Simulation summary

Formula & Space group & System & Theory & Result \\
\hline
GaInSe$_2$ & I222, no. 23 & +1% equibiaxial strain in (001) & PET-MAD-S 1.6 (machine-learned potential) & strain-induced change in total energy 1.112 meV per atom; average in-plane normal stress (+ tensile, − compressive) 0.654 GPa \\
Bi$_2$GeSb$_2$Te$_7$ & P3m1, no. 156 & -1% equibiaxial strain in (0001) & rev-vdW-DF2 & strain-induced change in total energy 1.371 meV per atom; average in-plane normal stress (+ tensile, − compressive) -0.678 GPa \\
AsIn$_5$P$_4$ & I-4m2, no. 119 & +0.75% equibiaxial strain in (001) & PBE & strain-induced change in total energy 0.737 meV per atom; average in-plane normal stress (+ tensile, − compressive) 0.593 GPa \\
h-MgO & P6$_3$/mmc, no. 194 & -1.6% equibiaxial strain in (11-20) & rigid-ion Morse (force field) & strain-induced change in total energy 2.519 meV per atom; average in-plane normal stress (+ tensile, − compressive) -2.218 GPa \\
defect chalcopyrite In$_2$Te$_4$Zn & - & +1.6% (001) biaxial strain, out-of-plane dimension fixed & PBE & strain-induced change in total energy 2.762 meV per atom; average in-plane normal stress (+ tensile, − compressive) 0.787 GPa \\
alpha-PbO2-type O$_2$Ti & - & -1.5% equibiaxial strain in (010) & PET-MAD-S 1.6 (machine-learned potential) & strain-induced change in total energy 5.054 meV per atom; average in-plane normal stress (+ tensile, − compressive) -5.384 GPa \\
Pb3ZrTi2O9 & Pm & +3.6% biaxial strain in the (001) plane, other dimensions held & MACE-MPA-0+D3(BJ) (machine-learned potential) & strain-induced change in total energy 25.17 meV per atom; average in-plane normal stress (+ tensile, − compressive) 7.581 GPa \\
2H-CSi & - & -2% [1-100] uniaxial strain & PBE & strain-induced change in total energy 6.318 meV per atom; uniaxial tensile stress (negative in compression) -9.613 GPa \\
Ge$_9$Si$_3$Sn$_4$ & Cm, no. 8 & -2% equibiaxial strain in (100) & TPSS & strain-induced change in total energy 8.787 meV per atom; average in-plane normal stress (+ tensile, − compressive) -2.854 GPa \\
hexagonal-diamond Ge & - & +3% [11-20] uniaxial strain, lateral dimensions fixed & PET-OMAD-S (machine-learned potential) & strain-induced change in total energy 6.489 meV per atom; uniaxial tensile stress (negative in compression) 3.042 GPa \\
Ge5SiN8 & F-43m & +1.5% uniaxial strain along [001] & PET-MAD-S 1.6 (machine-learned potential) & strain-induced change in total energy 2.079 meV per atom; uniaxial tensile stress (negative in compression) 4.601 GPa \\
MoS$_3$SeW & P3m1, no. 156 & -0.8% equibiaxial strain in (0001) & PET-OMat-S+D3(BJ) (machine-learned potential) & strain-induced change in total energy 1.866 meV per atom; average in-plane normal stress (+ tensile, − compressive) -2.102 GPa \\
AgAl$_3$Li$_2$O$_6$ & C2/m, no. 12 & -2.4% equibiaxial strain in (001) & PBE & strain-induced change in total energy 8.611 meV per atom; average in-plane normal stress (+ tensile, − compressive) -6.143 GPa \\
Sb$_2$Te$_3$ & - & ultrathin sheet, -2% in-plane biaxial strain & PET-OMat-S (machine-learned potential) & strain-induced change in total energy 5.434 meV per atom; avg. in-plane σ$_{2D}$ (tension > 0) -1.344 N/m \\
InLiO$_6$Sn$_2$ & Pmm2, no. 25 & -1% equibiaxial strain in (001) & MACE-MPA-0+D3(BJ) (machine-learned potential) & strain-induced change in total energy 1.787 meV per atom; average in-plane normal stress (+ tensile, − compressive) -2.082 GPa \\
Al$_3$As$_2$GaSb$_2$ & Cmm2, no. 35 & +1.2% equibiaxial strain in (001) & PET-OMAD-S (machine-learned potential) & strain-induced change in total energy 2.010 meV per atom; average in-plane normal stress (+ tensile, − compressive) 1.010 GPa \\
GeO$_8$Sn$_3$ & P2, no. 3 & -1% [010] uniaxial strain & MACE-MPA-0 (machine-learned potential) & strain-induced change in total energy 0.715 meV per atom; uniaxial tensile stress (negative in compression) -1.976 GPa \\
CdCl$_4$Mg & - & ultrathin sheet, uniaxially strained in-plane by +2%, normal to a shortest lattice vector & PBEsol & strain-induced change in total energy 1.412 meV per atom; uniaxial stress as force per unit width (positive for tension) 0.582 N/m \\
Ge$_4$Se$_5$Sn & Cm, no. 8 & -1% equibiaxial strain in (001) & MACE-MPA-0 (machine-learned potential) & strain-induced change in total energy 0.836 meV per atom; average in-plane normal stress (+ tensile, − compressive) -0.547 GPa \\
pyrite P$_2$Pt & - & +1.5% equibiaxial strain in (001) & PBEsol & strain-induced change in total energy 9.906 meV per atom; average in-plane normal stress (+ tensile, − compressive) 6.723 GPa \\
InAlN2 & P3m1 & -0.5% uniaxial strain along [0001] & PBEsol & strain-induced change in total energy 0.300 meV per atom; uniaxial tensile stress (negative in compression) -1.401 GPa \\
Ir$_3$LaSi$_2$ & P6/mmm, no. 191 & -3% equibiaxial strain in (0001) & r²SCAN & strain-induced change in total energy 38.58 meV per atom; average in-plane normal stress (+ tensile, − compressive) -12.59 GPa \\
MnP-type FeAs & Pnma & +1.6% biaxial strain in the (001) plane & MACE-MPA-0 (machine-learned potential) & strain-induced change in total energy 4.982 meV per atom; average in-plane normal stress (+ tensile, − compressive) 3.574 GPa \\
WMoN2 & Pnnm & -1.6% biaxial strain in the (001) plane & PET-OMat-S (machine-learned potential) & strain-induced change in total energy 11.13 meV per atom; average in-plane normal stress (+ tensile, − compressive) -10.86 GPa \\
FeCoAl2As2 & R-3m & +2% biaxial strain in the (11-20) plane, other dimensions held & MACE-MPA-0 (machine-learned potential) & strain-induced change in total energy 6.091 meV per atom; average in-plane normal stress (+ tensile, − compressive) 3.005 GPa \\
O$_5$SnW & Pm, no. 6 & +0.75% equibiaxial strain in (010) & PET-OMat-S (machine-learned potential) & strain-induced change in total energy 1.640 meV per atom; average in-plane normal stress (+ tensile, − compressive) 2.444 GPa \\
GeO$_4$Si & P2$_1$/c, no. 14 & +2% [001] uniaxial strain, lateral dimensions fixed & PET-OMAD-S+D3(BJ) (machine-learned potential) & strain-induced change in total energy 4.602 meV per atom; uniaxial tensile stress (negative in compression) 8.564 GPa \\
Al$_2$B$_2$BaO$_7$ & R32, no. 155 & -1.5% equibiaxial strain in (0001) & PBEsol & strain-induced change in total energy 3.423 meV per atom; average in-plane normal stress (+ tensile, − compressive) -2.254 GPa \\
AgMgNiY$_2$ & Cmmm, no. 65 & +1.5% equibiaxial strain in (100) & PET-OMat-S (machine-learned potential) & strain-induced change in total energy 2.803 meV per atom; average in-plane normal stress (+ tensile, − compressive) 1.311 GPa \\
CoFe & Imma, no. 74 & +1.6% (001) biaxial strain, out-of-plane dimension fixed & EAM (force field) & strain-induced change in total energy 7.648 meV per atom; average in-plane normal stress (+ tensile, − compressive) 6.475 GPa \\
BaO$_6$SrTiZr & F-43m, no. 216 & -2.4% (001) biaxial strain, out-of-plane dimension fixed & PBEsol & strain-induced change in total energy 22.33 meV per atom; average in-plane normal stress (+ tensile, − compressive) -11.85 GPa \\
Hf$_2$Se$_6$Zr & P-3m1, no. 164 & +1.2% equibiaxial strain in (0001) & PET-OMat-S+D3(BJ) (machine-learned potential) & strain-induced change in total energy 2.982 meV per atom; average in-plane normal stress (+ tensile, − compressive) 1.596 GPa \\